Simulation summary

Within r2SCAN+rVV10, Hf0.55Lu0.34Al0.11O1.775 glass (remark: a learned potential made the glass) is found to have a cv (harmonic, 100 K) of 0.122 J/g·K, a cv (harmonic, 150 K) of 0.178 J/g·K, a cv (harmonic, 200 K) of 0.222 J/g·K, a cv (harmonic, 250 K) of 0.255 J/g·K, a cv (harmonic, 300 K) of 0.280 J/g·K and a cv (harmonic, 400 K) of 0.311 J/g·K.
Within r2SCAN+rVV10, As0.45Se0.35S0.2 glass (remark: a learned potential made the glass) is found to have a cv (harmonic, 500 K) of 0.359 J/g·K and a cv (harmonic, 600 K) of 0.362 J/g·K.
HfLuOxNy glass (Hf:Lu = 87:13, O:N = 69:31) was studied in r2SCAN+rVV10 (remark: a learned potential made the glass), where its cv (harmonic, 500 K) equals 0.293 J/g·K and its cv (harmonic, 600 K) equals 0.303 J/g·K.
Within r2SCAN meta-GGA, amorphous Zr55Co45 (remark: a learned potential made the glass) is found to have a cv (harmonic, 100 K) of 0.223 J/g·K, a cv (harmonic, 150 K) of 0.271 J/g·K, a cv (harmonic, 200 K) of 0.293 J/g·K, a cv (harmonic, 250 K) of 0.304 J/g·K, a cv (harmonic, 300 K) of 0.310 J/g·K and a cv (harmonic, 400 K) of 0.316 J/g·K.